Calculated properties

PBEsol gives a dilute solid solution of fluorine in ScHf$_{3}$N$_{4}$ (space group Pm$\bar{3}$m) a heat of solution of F on N's site of -2.72 eV, a heat of solution of F on N's site at saturation of 2.26 eV and a change of volume by one atom of F on N's site of 3.6 Å³.

r2SCAN gives a dilute solid solution of fluorine in ScHf$_{5}$N$_{6}$ (space group C2/m) a heat of solution of F on N's site of -2.51 eV, a heat of solution of F on N's site at saturation of 2.79 eV and a change of volume by one atom of F on N's site of 4.0 Å³.

r2SCAN predicts that a dilute solid solution of fluorine in Ti$_{5}$Sn$_{2}$N$_{3}$ (space group R$\bar{3}$m) has a heat of solution of F on N's site of -3.13 eV, a heat of solution of F on N's site at saturation of 1.50 eV and a change of volume by one atom of F on N's site of 4.7 Å³.

r2SCAN gives a dilute solid solution of fluorine in AlTi$_{3}$N$_{4}$ (space group Pm$\bar{3}$m) a heat of solution of F on N's site of -3.44 eV, a heat of solution of F on N's site at saturation of 1.58 eV and a change of volume by one atom of F on N's site of 5.0 Å³.

r2SCAN gives a dilute solid solution of fluorine in ZrTi$_{7}$N$_{8}$ (space group Fm$\bar{3}$m) a heat of solution of F on N's site of -3.77 eV, a heat of solution of F on N's site at saturation of 1.04 eV and a change of volume by one atom of F on N's site of 5.1 Å³.

PBEsol gives a dilute F solute in Hf2AlN MAX phase (space group P63/mmc) a heat of solution of F on N's site of -1.36 eV, a heat of solution of F on N's site at saturation of 3.24 eV and a change of volume by one atom of F on N's site of 1.9 Å³.

r2SCAN gives a dilute solid solution of fluorine in Ti$_{2}$PtN (space group Cmcm) a heat of solution of F on N's site of -2.41 eV, a heat of solution of F on N's site at saturation of 2.14 eV and a change of volume by one atom of F on N's site of 3.4 Å³.